{"formula": "gas-phase EI fragmentation AlCl(NiPr2) + e⁻ → [Al(NiPr2)]⁺ + Cl + 2e⁻", "xc": "PBE0-D3(BJ)//ωB97X-D3(BJ)", "remark": "not checked against measurements", "thermochemical threshold energy at 0 K [eV]": 10.66}
{"formula": "gas-phase dissociative electron attachment e⁻ + Ti(MeCp)Br3 → Ti(MeCp)Br2 + Br⁻", "xc": "ωB97M-V//ωB97X-D3(BJ)", "remark": "not checked against measurements", "thermochemical threshold energy at 0 K [eV]": -0.55}